Simulation summary

At the rev-vdW-DF2//r²SCAN+rVV10 level, the reaction [C2H3O2]* + Ru(EtCp)(NC4H4) → EtCp* + [C2H3O2]Ru(NC4H4) (Ru(EtCp)(NC4H4) = (ethylcyclopentadienyl)(pyrrolyl)ruthenium) at a full inhibitor layer of acetic acid (bound by AcOH + NH2* → C2H3O2* + NH3; 4.3 per nm²), less one molecule per cell, on non-crystalline Si₃N₄ with 4.3 surface NH₂ and 4.3 surface NH per square nanometer (1.16 nm² supercell) (remark: not checked against measurements; from a constrained structure, not a true saddle; its edge-sharing tetrahedra may be unusually reactive; one patch of a glass that a learned potential made; the slab has a lower form) shows an apparent activation energy relative to the separated reactants of 4.30 eV and an activation barrier relative to the adsorbed state of 5.21 eV.
At the r²SCAN+rVV10 level, the reaction [C5H7O2]* + AlMe2(OiPr) → Me* + [C5H7O2]AlMe(OiPr)* (AlMe2(OiPr) = isopropoxodimethylaluminium) at a full inhibitor layer of acetylacetone (enol) (bound by Hacac + OH* → C5H7O2* + H2O; 3.6 per nm²), less one molecule per cell, on OH-terminated amorphous Al₂O₃ (7.2 OH nm⁻²) (1.11 nm² supercell) (remark: not checked against measurements; a higher saddle may lie on the way; one patch of a glass that a learned potential made; the slab has a lower form) shows an apparent activation energy relative to the separated reactants of -0.16 eV and an activation barrier relative to the adsorbed state of 1.31 eV.
At the rev-vdW-DF2//r²SCAN+rVV10 level, the reaction O-H* + MoCl5 → O-MoCl4* + HCl at a full inhibitor layer of (tert-butyl)(dimethylamino)dimethylsilane (bound by SiMe2(tBu)(NMe2) + H* → SiC6H15* + C2H7N; 2.1 per nm²), less one molecule per cell, on amorphous SiO2 with 4.1 OH per nm² (1.45 nm² cell) (remark: not checked against measurements; one patch of a glass that a learned potential made; the slab has a lower form) shows an apparent activation energy relative to the separated reactants of 0.27 eV, an activation barrier relative to the adsorbed state of 0.86 eV, a ΔETS = ETS(with inhibitor) − ETS(without inhibitor), best site on each surface of 0.58 eV, a reaction energy with the products still adsorbed, referenced to the separated reactants of -0.29 eV and an energy of the separated products relative to the separated reactants of 0.19 eV.
At the rev-vdW-DF2//r²SCAN+rVV10 level, the reaction O-[C3H9Si]* + HfCp2Cl2 → O-Hf(C5H5)2Cl* + [C3H9Si]Cl (HfCp2Cl2 = dichlorobis(cyclopentadienyl)hafnium) at a full inhibitor layer of (dimethylamino)trimethylsilane (bound by SiMe3(NMe2) + H* → SiC3H9* + C2H7N; 2.5 per nm²), less one molecule per cell, on OH-terminated amorphous HfO₂ (6.7 OH nm⁻²) (1.19 nm² supercell) (remark: not checked against measurements; one patch of a glass that a learned potential made) shows an apparent activation energy relative to the separated reactants of 1.87 eV, an activation barrier relative to the adsorbed state of 2.82 eV, a reaction energy with the products still adsorbed, referenced to the separated reactants of -0.55 eV and an energy of the separated products relative to the separated reactants of 0.05 eV.
According to optB88-vdW//r²SCAN+rVV10, the reaction MoO2Cl2 → MoO2Cl* + Cl* at a full inhibitor layer of chlorotrimethylsilane (bound by SiMe3Cl → SiC3H9* + Cl*; 2.0 per nm²) on bare Mo(110) surface (1.54 nm² supercell) (remark: not checked against measurements; an unconfirmed saddle; the inhibitors move aside, over an unknown barrier) has an apparent activation energy relative to the separated reactants of -3.52 eV and an activation barrier relative to the adsorbed state of 0.11 eV.
At the optB88-vdW//r²SCAN+rVV10 level, the reaction Hf(MeCp)2Me2 → C14H19Hf* + H* (by C-H scission; Hf(MeCp)2Me2 = dimethylbis(methylcyclopentadienyl)hafnium) on bare Pt(111) surface (1.07 nm² supercell) (remark: r2SCAN+rVV10 missed its lab check on barriers; a lower path may exist; its electronic state is in doubt) shows an apparent activation energy relative to the separated reactants of -1.29 eV.
According to PBE0-D3(BJ) on r²SCAN+rVV10 geometries, the reaction B-N + HF → B-F + H-N of one molecule with one B-N bond in SiBCN glass (H atomic fraction 8%, model stoichiometry Si₂₈B₂₄N₅₄C₈H₁₀) (for one representative 1.43 Å B–N bond, attacked B coordinated by 3 N, leaving N by 3 B, at 111° and 123° to the breaking bond) (remark: barely checked against measurements; the glass is a bond-switching model; this glass's gap and easiest reactions may be those of defects; probably about 0.2 eV too low, to judge by coupled cluster on molecules; the attacked bond doesn't fully break) has a reaction barrier measured from the free molecule and the empty glass of 0.76 eV and an activation energy relative to the molecule's lowest-energy state next to the bond of 1.51 eV.
According to rev-vdW-DF2//r²SCAN+rVV10, the reaction RuO4 → RuO3* + O* at a full inhibitor layer of butanal (bound by butanal → C4H7O* + ½ H2; 3.8 per nm²), less one molecule per cell, on bare Ru(0001) surface (1.57 nm² supercell) (remark: not checked against measurements; from a constrained structure, not a true saddle; its electronic state is in doubt; the inhibitors move aside, over an unknown barrier) has an apparent activation energy relative to the separated reactants of -3.73 eV and a ΔETS = ETS(with inhibitor) − ETS(without inhibitor), best site on each surface of 0.81 eV.
According to rev-vdW-DF2//r²SCAN+rVV10, the reaction [S]* + AlCl3 → Cl* + [S]AlCl2* at a full inhibitor layer of butanethiol (bound by BuSH → C4H9* + S* + ½ H2; 2.7 per nm²) on bare W(110) surface (1.48 nm² supercell) (remark: not checked against measurements; an unconfirmed saddle) has an apparent activation energy relative to the separated reactants of -0.23 eV and an activation barrier relative to the adsorbed state of 1.47 eV.
According to rev-vdW-DF2 on r²SCAN+rVV10 geometries, the reaction Si-O + H2O → Si-OH + H-O of one molecule with one Si-O bond in a-Na₂Si₂O₅ (single representative site, bond length 1.58 Å, nearest neighbors 4 O for the attacked Si and 1 Si and 3 Na for the leaving O, whose other bonds lie at 92°, 108° and 132° to the breaking bond) (remark: barely checked against measurements; a learned potential made the glass; other bonds change too; probably about 0.2 eV too low, to judge by coupled cluster on molecules; the search is unsure in glasses with a metal; the attacked bond doesn't fully break) has a reaction barrier measured from the free molecule and the empty glass of 1.11 eV.
At the RPBE//r²SCAN+rVV10 level, the reaction Ru(dmpd)2 → C14H21Ru* + H* (by C-H scission, on the surface's metal atoms; Ru(dmpd)2 = bis(2,4-dimethylpentadienyl)ruthenium) on bare cubic TaN(100), distorted (1.54 nm² supercell) (remark: r2SCAN+rVV10 missed its lab check on barriers; its electronic state is in doubt; other bonds change too; the ideal slab's distortion is peculiar to this cell) shows an apparent activation energy relative to the separated reactants of -0.88 eV.
According to r²SCAN on r²SCAN+rVV10 geometries, the reaction Si-CH3 + NH3 → Si-NH2 + CH4 of one molecule with one Si-CH3 bond in porous OSG (SiCOH) with CH3/Si = 2/3 (Si₂₇C₁₈O₄₅H₅₄ cell) (for one representative 1.84 Å Si–C bond, attacked Si coordinated by 3 O and 1 C, leaving C by 3 H and 1 Si, at 109°, 111° and 112° to the breaking bond) (remark: barely checked against measurements; the glass is a bond-switching model; probably about 0.2 eV too low, to judge by coupled cluster on molecules) has a reaction barrier measured from the free molecule and the empty glass of 2.38 eV and an activation energy relative to the molecule's lowest-energy state next to the bond of 2.62 eV.
According to r²SCAN+rVV10, the reaction [C6H6N]* + Ru(PhEt)(Et-chd) → [C6H6N]Ru(PhEt)* + Et-chd (Ru(PhEt)(Et-chd) = (1-ethyl-1,4-cyclohexadiene)(ethylbenzene)ruthenium) at a full inhibitor layer of aniline (bound by aniline → C6H6N* + ½ H2; 4.5 per nm²) on bare TiN(100) (1.78 nm² cell) (remark: not checked against measurements; from a constrained structure, not a true saddle; its electronic state is in doubt) has an apparent activation energy relative to the separated reactants of 5.67 eV and an activation barrier relative to the adsorbed state of 6.27 eV.
At the r²SCAN on r²SCAN+rVV10 geometries level, the reaction Si-H + HF → Si-F + H2 of one molecule with one Si-H bond in amorphous SiN:H containing 20 at.% hydrogen (modeled as Si₄₄N₆₂H₂₆) (cleavage of one 1.48 Å bond chosen for a low-lying transition state, the Si under attack having one H neighbor at 1.48 Å and three N at 1.71, 1.76 and 1.79 Å, the leaving H bonded to 1 Si) (remark: barely checked against measurements; the glass is a bond-switching model; other bonds change too; probably about 0.2 eV too low, to judge by coupled cluster on molecules; the highest of 2 saddles; a higher saddle may lie on the way) shows a reaction barrier measured from the free molecule and the empty glass of 1.01 eV and an activation energy relative to the molecule's lowest-energy state next to the bond of 1.79 eV.
According to r²SCAN+rVV10, the etch step (*Si)2(*SiCl)Si• + COF2(g) → (*Si)2(*SiCl)SiF + COF(g) (the dangling bond taking F from COF2) on Si(100)-(2×1), with one Cl on each dimer atom (1.18 nm² cell) (remark: this method missed its lab check on barriers; semilocal DFT tends to lower or remove radicals' barriers) has an ETS (relative to separated reactants) of 0.90 eV and a reverse barrier from the adsorbed products of 1.53 eV.
According to rev-vdW-DF2//r²SCAN+rVV10, the reaction Hf(NMe2)4 → C8H23HfN4* + H* (by C-H scission; Hf(NMe2)4 = tetrakis(dimethylamido)hafnium) at a full inhibitor layer of 1,2,4-triazole (bound by triazole → C2H2N3* + ½ H2; 5.4 per nm²) on bare Cu(111) surface (1.48 nm² supercell) (remark: not checked against measurements; the inhibitors move aside, over an unknown barrier) has an apparent activation energy relative to the separated reactants of -0.41 eV, an activation barrier relative to the adsorbed state of 1.37 eV and a reaction energy with the products still adsorbed, referenced to the separated reactants of -1.73 eV.
According to r²SCAN+rVV10, the reaction Si-N + H2 → Si-H + H-N of one molecule with one Si-N bond in a-Si₂N₂O (single 1.77 Å bond picked for low TS energy, attacked Si 4-fold coordinated by N, leaving N 3-fold coordinated by Si with its other bonds at 120° and 132° to this one) (remark: barely checked against measurements; a learned potential made the glass; other bonds change too; probably about 0.2 eV too low, to judge by coupled cluster on molecules; the highest of 2 saddles) has a reaction barrier measured from the free molecule and the empty glass of 1.22 eV and an activation energy relative to the molecule's lowest-energy state next to the bond of 0.69 eV.
According to r²SCAN+rVV10, the reaction Si-O + H2O → Si-OH + H-O of one molecule with one Si-O bond in a-ZrSiO₄ (one site chosen for a low-lying TS, bond length 1.67 Å, attacked Si neighbors: 4 O, leaving O neighbors: 1 Si + 2 Zr, angles to the bond: 98°, 105°) (remark: barely checked against measurements; a learned potential made the glass; probably about 0.2 eV too low, to judge by coupled cluster on molecules; the search is unsure in glasses with a metal) has a reaction barrier measured from the free molecule and the empty glass of -0.07 eV.
At the r²SCAN on r²SCAN+rVV10 geometries level, the reaction Si-Si + HF → Si-F + H-Si of one molecule with one Si-Si bond in amorphous SiOₓ with x = 1.5 (modelled as Si44O66) (at one 2.42 Å bond picked for a low transition state, with the attacked Si bonded to 2 O and 2 Si, and the leaving Si to 2 O and 2 Si at angles of 101°, 105° and 125° to the bond) (remark: barely checked against measurements; the glass is a bond-switching model; other bonds change too; probably about 0.2 eV too low, to judge by coupled cluster on molecules) shows a reaction barrier measured from the free molecule and the empty glass of 0.73 eV and an activation energy relative to the molecule's lowest-energy state next to the bond of 1.02 eV.